Calculated properties

| formula | symmetry | system | theory | calculated band gap [eV] | measured |
|---|---|---|---|---|---|
| orthorhombic Mo2As2P | Imm2 | Imm2 order with 30% unlike pairs | PBEsol+DMFT | 0.0 | - |
| Nb2C | P-3m1 | +2.25% biaxial strain in the (10-10) plane, other dimensions held | AM05 | 0.0 | unstrained NbC0.5 (alloy, orthorhombic): band gap = 0 eV (a metal, no gap) |